Computed values

Task: estimate the transition-state theory on optB88-vdW//r²SCAN+rVV10 result for bis(cyclopentadienyl)cobalt adsorbed on a full inhibitor layer of acetylacetone (enol) (bound by Hacac → C5H7O2* + ½ H2; 2.7 per nm²), less one molecule per cell, on bare Cu(111) surface (lateral cell area: 1.48 nm²) (remark: not checked against measurements; with estimated vibrations).
Answer: Arrhenius activation energy Ea,des for desorption of the intact molecule, T = 250 °C 1.13 eV, log10 of the first-order rate constant for molecular desorption in s⁻¹ at 150 °C 3.0, log10 of the first-order rate constant for molecular desorption in s⁻¹ at 250 °C 5.6 and log10 of the first-order rate constant for molecular desorption in s⁻¹ at 350 °C 7.3

Task: estimate the PBE0-D3(BJ) result for the gas-phase reaction IrCp(CO)(N2) → IrCp(CO) + N2 (remark: not checked against measurements; a ground state's spin is unsure).
Answer: BDE at 298 K 141.3 kJ/mol and ΔS_rxn at 298 K and 1 bar 155 J/(mol K)

Q: What does r²SCAN give for the Os_{Mo} defect in Mo [No. 229]?
A: The point-defect relaxation volume from a 216-site supercell calculation is -1.5 Å3, the separation between the defect atom and its nearest Mo neighbour is 2.74 Å and the Bader charge on the Os point-defect atom is -1.22 e.

Q: What does RPBE//rev-vdW-DF2 give for the reaction H2* → 2 H* on Al/Ir-terminated IrAl(110) (remark: not checked against measurements)?
A: The surface reaction energy ΔE, each adsorbate in its own cell is -1.04 eV.

Q: What does r²SCAN give for the Sn_{Hf}-Va_{O} complex in monoclinic HfO₂ (O site, CN = 3 (Hf), d_avg = 2.08 Å, M = 1 μB (q = +1), 0 μB (q = 0)) (remark: one charge is never the lowest (negative U); such barriers missed their lab check, and real ones can be far lower)?
A: The classical barrier for electron capture at charge state +1 (configuration-coordinate diagram) is 0.51 eV and the Marcus barrier for electron capture in charge state +1 is 0.33 eV.

Task: estimate the transition-state theory on rev-vdW-DF2//r²SCAN+rVV10 result for the reaction NH3(g) + CH3* → NH2* + CH4(g) (exchange with a surface group; the molecule's H atom bonds to the surface group's C atom, and the rest of the molecule stays on the surface) at a surface Ga atom on otherwise H-terminated GaN(0001) (H adatoms at 0.75 per surface atom, one of them on an adjacent Ga, 1.05 nm² cell) (remark: not checked against measurements).
Answer: log10 r (r in s⁻¹ per free site), from the gas phase at 1 Torr and 700 °C 3.2, log10 r (r in s⁻¹ per free site), from the gas phase at 1 Torr and 900 °C 3.1, log10 r (r in s⁻¹ per free site), from the gas phase at 1 Torr and 1100 °C 3.0, log10(k/s⁻¹) from the adsorbed state at 700 °C 6.2, log10(k/s⁻¹) from the adsorbed state at 900 °C 7.4 and log10(k/s⁻¹) from the adsorbed state at 1100 °C 8.2

Task: estimate the r²SCAN result for SnO2 (P42/mnm) with W on 2.08% of the Sn sites (5.7×10²⁰ cm⁻³) (periodic array of neutral dopants, at the undoped r2SCAN lattice) (remark: not checked against measurements).
Answer: mean linear eigenstrain of the cell 0.087 %, c-axis strain εc for an unconstrained cell 0.201 %, eigenstrain perpendicular to the c axis 0.030 %, linear lattice strain per unit dopant concentration 1.52 Å3 and calculated Eg(strained) − Eg(unstrained) for the dopant-induced lattice strain alone -0.035 eV

Task: estimate the r²SCAN-D4/SMD//B3LYP-D4 result for the OH⁻ pathway for Si–O cleavage of the SiO_xN_y model cluster SiF₃-OSi(NH₂)₃ in water (3 additional explicit water molecules, 1 M etchant, associative mechanism) (remark: this method missed its lab check; in ωB97M-V/SMD it lies below a neighboring minimum, so is no barrier from that side).
Answer: Gibbs free energy change from the isolated reactants to the second transition state (involving 2 H transfers) at 25 °C -1.7 kJ/mol, G(TS3, Si-O forming) − G(separated reactants) at 25 °C -32.3 kJ/mol and Gibbs free energy of the fourth transition state (H transfer) relative to the separated reactants at 25 °C -44.2 kJ/mol

Task: estimate the RPBE ΔSCF on r²SCAN+rVV10 geometries result for an N atom (bonded to N and O, and to Ti of the surface) of intact adsorbed N2O on bare TiN(100) (coverage 0.86 per nm²) (remark: its lab check passed, but had no case like this; at best metastable, as a reacted form is lower).
Answer: N 1s core-level binding energy relative to EF (calibrated against one experimental peak) 401.04 eV and XPS chemical shift of N 1s from the substrate component 3.83 eV

Task: estimate the rev-vdW-DF2 result for N₂H₄(ad) on a Ru(0001) slab preloaded with 1.3 C5H4Et groups per nm² (simulation cell of 1.59 nm² in the surface plane).
Answer: net adsorbate charge (Bader partitioning of the electron density) 0.13 e, work function change upon adsorption, ΔΦ -0.58 eV and ω_max of the adsorbate (harmonic) 3348 cm^-1

Task: estimate the HSE06 result for interstitial vanadium (V, which isn't a vacancy) in zinc-blende SiGe [F-43m] (an ordered alloy, net spin 2 μB at charge +1 and 1 μB at charge 0, in a metastable form at charge +1) (remark: a lower electronic state was found; the spin is unsure; such values missed their lab check).
Answer: Franck–Condon relaxation energy in charge state +1 after a vertical transition from charge state 0 0.11 eV, Huang–Rhys factor S for relaxation in charge state +1 from the geometry of charge state 0 6.3, effective vibrational energy ħΩ of the charge +1 state along the +1/0 configuration coordinate 17 meV, Franck–Condon relaxation energy in charge state 0 after a vertical transition from charge state +1 0.10 eV, Huang–Rhys factor S for relaxation in charge state 0 from the geometry of charge state +1 5.7 and effective vibrational energy ħΩ of the charge 0 state along the +1/0 configuration coordinate 18 meV

Task: estimate the PBEsol result for HfOsSi [No. 46] (r²SCAN geometry, c < a < b setting).
Answer: areal ballistic conductance for transport normal to the (001) plane 0.157 ×10¹⁵ S/m², areal ballistic conductance for transport normal to the (100) plane 0.337 ×10¹⁵ S/m², areal ballistic conductance for transport normal to the (010) plane 0.125 ×10¹⁵ S/m², areal ballistic conductance for transport normal to the (110) plane 0.308 ×10¹⁵ S/m², areal ballistic conductance for transport normal to the (101) plane 0.266 ×10¹⁵ S/m² and areal ballistic conductance for transport normal to the (011) plane 0.158 ×10¹⁵ S/m²